Compound & Space group & Case & Theory & Remark & Result \\
\hline
ordered Cd0.4Mg0.6Se & No. 119 & - & GW (G0W0 from HSE06) & - & theoretical electronic band gap 3.01 eV \\
HfV2SnS8 & No. 10 & NSP calculation & r2SCAN & doubtful: it includes the strain energy of another functional's geometry & energy relative to the solution obtained from ferromagnetic initial spins 269.5 meV per V atom \\